compound, case, method, summed spin population Σρ(N) [electrons], summed spin population Σρ(Si) [electrons], summed spin population Σρ(Ti) [electrons]
beta-Si3N4, "Ti_Si-Si_N complex, 0 charge state, spin-1/2, at the N site with 3 Si neighbors at an average distance of 1.73 Å, near-Cs symmetry", HSE06, 0.08, 0.05, 0.87